Calculated properties

ωB97X-D3(BJ) run on gaseous MnO2Cl⁻, quartet, anion of: chlorodioxomanganese (remark: a ground state's spin is unsure) finished: Mn–O interatomic distance (central atom to ligand) = 1.612 angstrom, R_Mn–Cl = 2.231 angstrom, Cl–Mn–O angle = 120 degrees, O–Mn–O interatomic angle = 120 degrees
ωB97X-D3(BJ) run on gaseous MnOBr2⁺, quintet, rearranged, cation of: dibromooxomanganese finished: R_Mn–O = 1.789 angstrom, shortest Mn–Br interatomic distance = 2.214 angstrom